Computed values

## EuCd2Sb2 (space group P-3m1), (0001) facet, film thickness 14.9 Å
DFT-HSE06 results
remark: doubtful: it includes the strain energy of another functional's geometry
surface energy: 0.36 J/m²

## SrRhGa6 (space group P4/mmm), neutral Ga vacancy (V_Ga) (9-fold site), 32 atoms per supercell
DFT-HSE06 results
density of states within about 0.4 eV of the Fermi level: 0.310 states/eV per atom

## RhNiPt3 (space group Cm)
DFT-PBEsol results
volume: 13.9 Å³ per atom

## GaAlS3 (space group R32), neutral S vacancy (site 1 of 2), 70-atom cell, from the pure elements
DFT (LDA) results
remark: doubtful: it includes the strain energy of another functional's geometry
formation energy: 2.75 eV

## Ca4Zn3In (space group I4/mmm), neutral Zn vacancy (site 2 of 2), 32-atom cell, from the pure elements
DFT-r2SCAN results
formation energy: 0.87 eV

## ordered Sn0.375Ge0.375Si0.25 (space group Pmm2), Ga-on-Sn substitution (Ga_Sn) (next to 4 Si), 1/12 substitution
PET-OMat-S (machine-learned potential) results
substitution energy: -0.17 eV

## GaAl4P2As3 (space group Cm)
DFT-PBEsol results
theoretical widest gap near the Fermi level: 1.332 eV
theoretical gap between filled and empty levels: 1.332 eV

## CdAlAsSe (space group R3m), (11-20) facet, film thickness 6.2 Å
PBEsol+D3 results
ionization potential: 5.30 eV

## MgZn7O8 (space group Cm), neutral O vacancy (site 8 of 8), 32-atom cell, from the pure elements
DFT-r2SCAN results
formation energy: 4.23 eV

## Y5Pt4 (space group C2/m)
DFT-r2SCAN results
formation energy: -1.23 eV per atom

## In2SSeTe, neutral Se antisite on the Te site (Se_Te) in a sheet, 35 atoms per supercell
TM results
remark: doubtful
work function: 5.31 eV

## CuBiO3, slab model of the (100) surface, ca. 10 Å thick, in the ordered crystal's own setting, outermost Bi sites occupied by Sb
DFT-r2SCAN results
work function: 6.09 eV